Computed values

compound	functional	remark	result
the reaction C2H5* → CH3* + CH2* on Mo(110)	RPBE//rev-vdW-DF2	-	intrinsic activation energy of the surface step, from the adsorbed reactant 1.26 eV
surface reaction Ru(CH₃C(CH)CHC(CH₂)CH₃)_ads → Ru_ads + CH₃C(CH)CHC(CH₂)CH₃_ads on Ru(101̄5)	rev-vdW-DF2	this method missed its lab check; the barrier may be far too high, as the path may not begin at the reactant's lowest pose	intrinsic activation energy of the surface step, from the adsorbed reactant 1.44 eV
NHNH* → NHN* + H* on Rh(211)	r2SCAN+rVV10//rev-vdW-DF2	the same calculation in rev-vdW-DF2 missed its lab check; the slab's lower magnetic state isn't used	intrinsic activation energy of the surface step, from the adsorbed reactant 1.10 eV; transition-state energy referenced to the vapour-phase reactant -1.92 eV
formation of Mo(NH)Cl₃* and HCl* from Mo(HCl)(NH)Cl₃* on the Mo/N-terminated (001) facet of β-phase Mo₂N	r2SCAN+rVV10//rev-vdW-DF2	the same calculation in rev-vdW-DF2 missed its lab check; only an estimate, as no saddle converged	intrinsic activation energy of the surface step, from the adsorbed reactant 0.46 eV